Simulation summary

a-Si<sub>3</sub>N<sub>4</sub> with 4.3 NH<sub>2</sub>/nm² and 4.3 NH/nm², reaction [C4H10N]H* + RuO4 → [C4H10N]ORuO2(OH)* at a full inhibitor layer of butylamine (bound by BuNH2 → C4H11N*; 1.7 per nm²), less one molecule per cell,, supercell area of 1.16 nm² | optB88-vdW//r2SCAN+rVV10 (remark: not checked against measurements; a higher saddle may lie on the way; a lower path may exist; an unconfirmed saddle; its edge-sharing tetrahedra may be unusually reactive; one patch of a glass that a learned potential made; the slab has a lower form) | transition-state energy (relative to the separated reactants) 0.07 eV